Simulation summary

| Compound | Space group | Theory | ΔE$_f$ [eV atom⁻¹] |
|---|---|---|---|
| monoclinic Cs$_2$Ga$_2$Bi$_2$O | C2/m | DFT-HSE06 | -0.71 |
| SbP5 | Cm | r2SCAN+D3(BJ) | 0.09 |